Within r2SCAN+rVV10, a freestanding (100)-oriented film of rocksalt MgO (Fm-3m, 8 cation layers thick) (2×2 in-plane cell, NH takes the place of 2 of the oxygen atoms per 35 Å² of each surface) (remark: not checked against measurements) is found to have a mean cation–NH bond distance for 5-fold coordinated NH at the surface of 2.16 Å, an average Bader charge of surface NH bonded to 5 cations of -1.62 e, a mean cation–O bond length for 5-coordinate O at the surface of 2.08 Å and an average Bader charge on surface O atoms bonded to 5 cations of -1.68 e.